r²SCAN+rVV10 predicts that the etch step (*Si)CF3 + HF(g) → *SiF + CHF3(g) (HF breaking the last C-Si back bond; once the site has reacted with 2 F2; C in place of the reacting Si atom) on fluorine-passivated Si(100)-2×1 surface with one fluorine atom on each dimer atom (1.18 nm² supercell) (remark: may include the relief of strain in an etched pit) has a r(Si–F) (newly formed bond, product) of 1.61 Å.
r²SCAN+rVV10 predicts that the etch step (*O)3Si(OH) + HF(g) → (*O)3SiF + H2O(g) (HF replacing OH, with a neighbouring group of the surface as the proton's relay) on OH-terminated a-SiO2, 4.1 OH/nm² (Si site with initial Si–O bond lengths of 1.59, 1.61, 1.64 and 1.65 Å, cell area 1.45 nm²) (remark: one patch of a glass that a learned potential made; one site of one small amorphous model; the surface is metastable, as it has a lower form) has a length of the Si–F bond formed in the reaction, in the product geometry of 1.58 Å and a length of the O–H bond formed in the reaction, in the product geometry of 0.96 Å.
r²SCAN+rVV10 gives the etch step (*N)3SiF + HF(g) → (*N)2SiF2 + *NH (HF breaking the Si-N back bond) on amorphous Si3N4 substrate covered with NH2 at 4.3 per nm² and NH at 4.3 per nm² (Si site with initial bond lengths Si-F 1.61 Å and Si-N 1.74, 1.74, 1.75 Å, breaking the 1.75 Å bond, 1.16 nm² cell) (remark: its edge-sharing tetrahedra may be unusually reactive; one patch of a glass that a learned potential made; one site of one small amorphous model; the surface is metastable, as it has a lower form) a r(Si–F) (newly formed bond, product) of 1.61 Å and a r(N–H) (newly formed bond, product) of 1.01 Å.